DFT results

DFT-r2SCAN gives the Cr-Mn-Co compound CrMn5Co2 (space group I4/mmm) an unscreened Drude ħω_p of 2.80 eV, a lowest bare plasma energy over all polarisations of 2.73 eV, a lowest volume plasmon energy E_p of 14.76 eV, a solar absorptivity of the opaque material of 45 %, a daylight transmission at 10 nm thickness of 18 % and a spectral width of the indefinite-permittivity range of 0.00 eV.
DFT-r2SCAN gives the Hf-Co-Cu compound HfCo4Cu (space group F-43m) an unscreened Drude ħω_p of 4.22 eV, a lowest volume plasmon energy E_p of 9.99 eV, a localised surface plasmon Q factor (−ε_1/ε_2) for 633 nm light of 0.40, a solar absorptivity of the opaque material of 36 %, a daylight transmission at 10 nm thickness of 24 % and an absorptive part ε_2 of the interband dielectric function averaged from 800 to 2500 nm of 53.
DFT-r2SCAN gives Ti2Pt3Cu3 (space group R32) an unscreened Drude ħω_p of 3.09 eV, a lowest bare plasma energy over all polarisations of 2.58 eV, a lowest volume plasmon energy E_p of 11.24 eV, a solar absorptivity of the opaque material of 47 %, a daylight transmission at 10 nm thickness of 19 % and a spectral width of the indefinite-permittivity range of 0.00 eV.
DFT-r2SCAN gives Mg2IrP (space group Amm2) an unscreened Drude ħω_p of 4.82 eV, a lowest bare plasma energy over all polarisations of 4.00 eV, a lowest volume plasmon energy E_p of 18.28 eV, a localised surface plasmon Q factor (−ε_1/ε_2) for 633 nm light of 0.18, a solar absorptivity of the opaque material of 45 % and a daylight transmission at 10 nm thickness of 30 %.
DFT-r2SCAN predicts that barium magnesium silicide (BaMg2Si2) (space group P21/m) has an unscreened Drude ħω_p of 2.12 eV, a lowest bare plasma energy over all polarisations of 0.50 eV, a lowest volume plasmon energy E_p of 11.90 eV, a solar absorptivity of the opaque material of 54 %, a daylight transmission at 10 nm thickness of 22 % and a spectral width of the indefinite-permittivity range of 0.09 eV.
DFT-r2SCAN predicts that B33 HfNi has an unscreened Drude ħω_p of 3.88 eV, a lowest bare plasma energy over all polarisations of 3.56 eV, a lowest volume plasmon energy E_p of 15.93 eV, a localised surface plasmon Q factor (−ε_1/ε_2) for 633 nm light of 0.05, a solar absorptivity of the opaque material of 41 % and a daylight transmission at 10 nm thickness of 24 %.
DFT-r2SCAN predicts that platinum aluminum germanide (PtAlGe) (space group F-43m) has an unscreened Drude ħω_p of 6.89 eV, a lowest volume plasmon energy E_p of 16.94 eV, a localised surface plasmon Q factor (−ε_1/ε_2) for 633 nm light of 0.54, a solar absorptivity of the opaque material of 37 %, a daylight transmission at 10 nm thickness of 45 % and an absorptive part ε_2 of the interband dielectric function averaged from 800 to 2500 nm of 14.
DFT-r2SCAN predicts that the Ni-Cu-Zn compound NiCu5Zn6 (space group Cmmm) has an unscreened Drude ħω_p of 8.22 eV, a lowest bare plasma energy over all polarisations of 7.91 eV, a lowest volume plasmon energy E_p of 13.50 eV, a localised surface plasmon Q factor (−ε_1/ε_2) for 633 nm light of 1.7, a solar absorptivity of the opaque material of 21 % and a daylight transmission at 10 nm thickness of 45 %.
DFT-r2SCAN predicts that the Mg-Rh-Au compound Mg2RhAu (space group Fm-3m) has an unscreened Drude ħω_p of 6.67 eV, a lowest volume plasmon energy E_p of 10.86 eV, a localised surface plasmon Q factor (−ε_1/ε_2) for 633 nm light of 0.75, a solar absorptivity of the opaque material of 32 %, a daylight transmission at 10 nm thickness of 38 % and an absorptive part ε_2 of the interband dielectric function averaged from 800 to 2500 nm of 15.
DFT-r2SCAN gives the Zr-Pd-Al compound Zr2Pd2Al (space group P4/mbm) an unscreened Drude ħω_p of 3.73 eV, a lowest bare plasma energy over all polarisations of 2.75 eV, a lowest volume plasmon energy E_p of 14.40 eV, a solar absorptivity of the opaque material of 41 %, a daylight transmission at 10 nm thickness of 20 % and a spectral width of the indefinite-permittivity range of 0.00 eV.
DFT-r2SCAN predicts that Ti2MnCoPt2Ga2 (space group P-4m2) has an unscreened Drude ħω_p of 2.78 eV, a lowest volume plasmon energy E_p of 15.19 eV, a solar absorptivity of the opaque material of 50 %, a daylight transmission at 10 nm thickness of 21 %, a spectral width of the indefinite-permittivity range of 0.00 eV and an absorptive part ε_2 of the interband dielectric function averaged from 800 to 2500 nm of 20.
DFT-r2SCAN gives the Sc-Ag-Au compound Sc6AgAu5 (space group Cmmm) an unscreened Drude ħω_p of 4.51 eV, a lowest bare plasma energy over all polarisations of 4.15 eV, a lowest volume plasmon energy E_p of 11.80 eV, a localised surface plasmon Q factor (−ε_1/ε_2) for 633 nm light of 0.52, a solar absorptivity of the opaque material of 41 % and a daylight transmission at 10 nm thickness of 59 %.
DFT-r2SCAN predicts that Ca2Pd4CuGa3 (space group P-4m2) has an unscreened Drude ħω_p of 4.75 eV, a lowest bare plasma energy over all polarisations of 4.68 eV, a lowest volume plasmon energy E_p of 10.74 eV, a localised surface plasmon Q factor (−ε_1/ε_2) for 633 nm light of 0.92, a solar absorptivity of the opaque material of 31 % and a daylight transmission at 10 nm thickness of 36 %.
DFT-r2SCAN predicts that the Y-Cu-In compound Y12Cu6In (space group Im-3) has an unscreened Drude ħω_p of 1.54 eV, a lowest volume plasmon energy E_p of 6.76 eV, a localised surface plasmon Q factor (−ε_1/ε_2) for 633 nm light of 0.17, a solar absorptivity of the opaque material of 43 %, a daylight transmission at 10 nm thickness of 30 % and an absorptive part ε_2 of the interband dielectric function averaged from 800 to 2500 nm of 41.
DFT-r2SCAN gives the Zr-Ru-Pd compound Zr2RuPd (space group P4/mmm) an unscreened Drude ħω_p of 5.33 eV, a lowest bare plasma energy over all polarisations of 5.05 eV, a lowest volume plasmon energy E_p of 11.72 eV, a localised surface plasmon Q factor (−ε_1/ε_2) for 633 nm light of 0.07, a solar absorptivity of the opaque material of 41 % and a daylight transmission at 10 nm thickness of 31 %.
DFT-r2SCAN gives HfTiMnRh (space group P4mm) an unscreened Drude ħω_p of 2.72 eV, a lowest bare plasma energy over all polarisations of 2.27 eV, a lowest volume plasmon energy E_p of 10.36 eV, a solar absorptivity of the opaque material of 43 %, a daylight transmission at 10 nm thickness of 17 % and a spectral width of the indefinite-permittivity range of 0.00 eV.